Calculated properties

## hydroxylated α-Al2O3(0001), with 15.3 bridging OH per nm², then modified (OH replaced by Br: 0.7 per nm²), recoil ejection of Br from the surface, kick along the outward normal to the Br atom, which has 1 Br-Al bond to the surface and is outermost, 1.37 nm² cell at 0 K, one trajectory after a recoil of 5.596 eV
r2SCAN molecular dynamics results
attractive force drawing Br back to the surface after 14.8 fs: 0.60 eV/Å
attractive force drawing Br back to the surface after 28.3 fs: 0.83 eV/Å
attractive force drawing Br back to the surface after 43.3 fs: 0.93 eV/Å
attractive force drawing Br back to the surface after 58.3 fs: 0.89 eV/Å
attractive force drawing Br back to the surface after 74.8 fs: 0.76 eV/Å